hybrid DFT (HSE06) run on monoclinic hafnium oxide, Mn(Hf), charge +1, spin 2, about C1 symmetry, nucleus: Hf with 7 O at 2.04 to 2.22 Å, 3.1 Å from the atom with the most spin (remark: hardly checked against measurements for such a metal; the ground state is unsure; the isotropic part lacks core polarization) finished: principal ¹⁷⁷Hf hyperfine value (smallest in size) = 5.61 MHz, principal ¹⁷⁷Hf hyperfine value (middle in size) = 6.01 MHz, principal ¹⁷⁷Hf hyperfine value (largest in size) = 6.96 MHz